{"compound": "Ba2NiPtN", "space_group": "P4/mmm", "method": "DFT (r2SCAN)", "elastic constant C11 [GPa]": 120, "elastic constant C12 [GPa]": 39.4, "elastic constant C13 [GPa]": 30.1, "elastic constant C33 [GPa]": 220, "elastic constant C44 [GPa]": 16.7, "elastic constant C66 [GPa]": 28.8}
{"compound": "SrMgPt2In", "space_group": "I-4m2", "method": "DFT (r2SCAN)", "elastic constant C11 [GPa]": 110, "elastic constant C12 [GPa]": 59.7, "elastic constant C13 [GPa]": 75.7, "elastic constant C33 [GPa]": 145, "elastic constant C44 [GPa]": 25.4, "elastic constant C66 [GPa]": 30.7}